We ran PBE on HfVN2 (No. 123) (remark: not the ground state) and found that its frequency of the lowest Γ-point optical mode (negative values denote imaginary frequencies) is 139.5 1/cm. When Na4AsBr (No. 139) ((001) in-plane biaxial strain of -2%) is calculated with vdW-DF-C09, the frequency of the lowest Γ-point optical mode (negative values denote imaginary frequencies) is 40.84 1/cm. When Bi4Sn (No. 139) is calculated with PET-OMAD-S (machine-learned potential), the frequency of the lowest Γ-point optical mode (negative values denote imaginary frequencies) is 34.12 1/cm. When PtNi3Si8 (No. 123) is calculated with SevenNet-l3i5 (machine-learned potential), the frequency of the lowest Γ-point optical mode (negative values denote imaginary frequencies) is 53.10 1/cm. When GaIn2AsSb2 (No. 156) is calculated with PET-OMat-S (machine-learned potential), the frequency of the lowest Γ-point optical mode (negative values denote imaginary frequencies) is 31.93 1/cm. When Hf2Zr3N5 (No. 166) is calculated with PBE, the frequency of the lowest Γ-point optical mode (negative values denote imaginary frequencies) is 91.25 1/cm. We ran PBE+U on VF2 (P42/mnm) (+1% biaxial strain in the (001) plane) and found that its frequency of the lowest Γ-point optical mode (negative values denote imaginary frequencies) is 71.23 1/cm. We ran MACE-MPA-0 (machine-learned potential) on SnSiC2 (No. 115) ((110) in-plane biaxial strain of +3%) and found that its frequency of the lowest Γ-point optical mode (negative values denote imaginary frequencies) is 190.9 1/cm. We ran LDA on In2PSb (No. 115) (sheared by +1.2% between the [100] and [001] axes) and found that its frequency of the lowest Γ-point optical mode (negative values denote imaginary frequencies) is 48.18 1/cm. When Ge3Hf3N8 (R3) is calculated with PET-OMAD-S (machine-learned potential), the frequency of the lowest Γ-point optical mode (negative values denote imaginary frequencies) is 57.74 1/cm. When Al2NP (R3m) is calculated with PBE, the frequency of the lowest Γ-point optical mode (negative values denote imaginary frequencies) is 152.0 1/cm. When Janus SnSSe (No. 156) is calculated with PBE+D3(BJ), the frequency of the lowest Γ-point optical mode (negative values denote imaginary frequencies) is 142.4 1/cm. We ran PBEsol on Cs2ClBr (No. 123) ((001) in-plane biaxial strain of +1.2%) and found that its frequency of the lowest Γ-point optical mode (negative values denote imaginary frequencies) is 35.94 1/cm. When Mg4CdSnO6 (No. 164) is calculated with PET-OMat-S (machine-learned potential), the frequency of the lowest Γ-point optical mode (negative values denote imaginary frequencies) is -57.44 1/cm. We ran SevenNet-l3i5 (machine-learned potential) on LiSrGaP2 (I-4m2) (-1% uniaxial strain along [110]) and found that its frequency of the lowest Γ-point optical mode (negative values denote imaginary frequencies) is 45.16 1/cm. When wurtzite CdSe (P63mc) is calculated with r²SCAN, the frequency of the lowest Γ-point optical mode (negative values denote imaginary frequencies) is 31.89 1/cm.